Calculated properties

LiBiV4O12 in P-1 (at 10 gigapascals) was studied in LDA+U, where its calculated Eg equals 1.47 eV.
In2GeSiO7 in Cm (-3% [100] uniaxial strain) was studied in HSE06@PBE, where its calculated Eg equals 4.27 eV.
Within PBE, Si2GeSn in P-4m2 (biaxially strained by +0.75% in the (001) plane) (remark: doubtful: the gap is so narrow that the bands may be crossed or inverted) is found to have a calculated Eg of 0.10 eV.
Within PBE, Mg6ZnO7 in R-3m (-0.8% [0001] uniaxial strain) is found to have a calculated Eg of 3.39 eV.